We ran r2SCAN+rVV10 on the neutral Bi vacancy (VBi) in a sheet of BiSbTe<sub>3</sub> (20-atom supercell, elemental reference states) (remark: doubtful: it includes the strain energy of another functional's geometry) and found that its formation energy is 2.22 eV. When a neutral Mn antisite on the Co site (MnCo) in orthorhombic MnCoF<sub>4</sub> [Cmm2] (24-atom supercell, elemental reference states) is calculated with AM05 (remark: doubtful: it includes the strain energy of another functional's geometry), the formation energy is -2.15 eV. We ran DFT-PBEsol on a neutral Ta vacancy in TiTaAl2 [Pmmm] (32-atom cell, from the pure elements) and found that its formation energy is 1.75 eV. When a neutral Cu interstitial (Cu<sub>i</sub>) in tetragonal Ge [P4<sub>3</sub>2<sub>1</sub>2] (24-atom supercell, elemental reference states) is calculated with DFT (r2SCAN) (remark: doubtful: it includes the strain energy of another functional's geometry), the formation energy is 0.88 eV. When a neutral C vacancy (site 1 of 4) in C2Si [P3m1] (under -1.2% of biaxial strain in the (0001) plane ({111} on the underlying cubic axes), 24-atom cell, Si-rich) is calculated with DFT-PBEsol, the formation energy is 1.79 eV. We ran DFT (r2SCAN) on the neutral Ni vacancy (VNi) (site 2 of 3) in monoclinic PtNiSi<sub>2</sub> [Pm] (24-atom supercell, elemental reference states) and found that its formation energy is 1.74 eV. We ran DFT-PBEsol on the neutral Pt vacancy (VPt) in tetragonal SrPtGe<sub>3</sub> [I4mm] (25-atom supercell, elemental reference states) and found that its formation energy is 2.55 eV. When neutral H at an interstitial site in WMo2ReS8 [Pmm2] (24-atom supercell, elemental reference states) is calculated with PET-OMat-S (machine-learned potential) (remark: doubtful: it includes the strain energy of another functional's geometry), the formation energy is 1.07 eV. When a neutral Na vacancy in NaSrAs [P-62m] (27-atom cell, from the pure elements) is calculated with DFT-PBEsol, the formation energy is 1.62 eV. We ran DFT-PBE on the neutral C vacancy (VC) (site 5 of 5) in monoclinic HfTa<sub>2</sub>Nb<sub>2</sub>C<sub>5</sub> [Cm] (30-atom supercell, elemental reference states) (remark: doubtful: it includes the strain energy of another functional's geometry) and found that its formation energy is 0.52 eV. We ran PET-OMAD-S (machine-learned potential) on a neutral Ga antisite on the Al site (GaAl) in orthorhombic Ga<sub>2</sub>AlAs<sub>3</sub> [Imm2] (30-atom supercell, elemental reference states) and found that its formation energy is 0.22 eV. When the neutral Pd vacancy (VPd) (next to 4 La, 4 Pd and 4 Pt) in tetragonal La<sub>2</sub>Pt<sub>3</sub>Pd<sub>3</sub> [P-4m2] (32-atom supercell, elemental reference states) is calculated with DFT (LDA), the formation energy is 1.36 eV. When a neutral Ge vacancy in β-Ge3N4 [P63/m] (28-atom cell, N-rich) is calculated with DFT (r2SCAN) (remark: doubtful: it includes the strain energy of another functional's geometry), the formation energy is 9.01 eV. We ran LAK on the neutral Ga vacancy (VGa) (site 4 of 4) in rhombohedral InGa<sub>4</sub>N<sub>5</sub> [R3m] (30-atom supercell, elemental reference states) (remark: doubtful: it includes the strain energy of another functional's geometry) and found that its formation energy is 6.96 eV. We ran DFT (r2SCAN) on the neutral Cu vacancy (VCu) in tetragonal Cu<sub>2</sub>NF [P-4m2] (32-atom supercell, elemental reference states) (remark: doubtful: it includes the strain energy of another functional's geometry) and found that its formation energy is 1.29 eV. We ran MACE-MPA-0 (machine-learned potential) on the neutral Cl vacancy (VCl) in rhombohedral Ba<sub>2</sub>CuO<sub>2</sub>Cl [R-3m] (24-atom supercell, elemental reference states) and found that its formation energy is 4.32 eV. We ran DFT (LDA) on the neutral Cl vacancy (VCl) in rhombohedral CrCl<sub>3</sub> [R-3] (32-atom host supercell, Cl-rich regime) (remark: doubtful: it includes the strain energy of another functional's geometry) and found that its formation energy is 3.01 eV. When the neutral N self-interstitial (N<sub>i</sub>) in tetragonal MgHf<sub>2</sub>N<sub>3</sub>I [P4/mmm] (28-atom supercell, elemental reference states) is calculated with r2SCAN+rVV10 (remark: doubtful: it includes the strain energy of another functional's geometry), the formation energy is 1.69 eV. When the neutral Li vacancy (VLi) (site 1 of 4) in monoclinic Li<sub>4</sub>Nb<sub>3</sub>Mn<sub>3</sub>Te<sub>2</sub>O<sub>16</sub> [Cm] (28-atom supercell, elemental reference states) is calculated with DFT (r2SCAN) (remark: not the ground state), the formation energy is 2.31 eV. When a neutral H interstitial (H<sub>i</sub>) in orthorhombic InGa<sub>3</sub>N<sub>4</sub> [Amm2] (-0.5% biaxial strain in the (010) plane (cubic {110}), 32-atom supercell, referenced to the pure elements) is calculated with MACE-MPA-0 (machine-learned potential), the formation energy is 0.77 eV. We ran DFT-PBE on a neutral Cu interstitial in Mg3Cu2As2Te [P4/mmm] (32-atom cell, from the pure elements) (remark: doubtful: it includes the strain energy of another functional's geometry) and found that its formation energy is 0.71 eV. We ran PET-MAD-S 1.6+D3(BJ) (machine-learned potential) on a neutral Ga antisite on the Al site (GaAl) in tetragonal GaAl<sub>4</sub>As<sub>5</sub> [I-4] (30-atom supercell, elemental reference states) and found that its formation energy is 0.32 eV. When a neutral Nb-on-Ta antisite (site 2 of 2) in Ta2Nb4AsP5 [Cm] (36-atom cell, from the pure elements) is calculated with DFT-PBE, the formation energy is -0.17 eV. When the neutral Pb vacancy (VPb) (next to 4 Ge) in trigonal PbSiGe<sub>2</sub> [P3m1] (32-atom supercell, elemental reference states) is calculated with LAK (remark: doubtful: it includes the strain energy of another functional's geometry), the formation energy is 0.40 eV.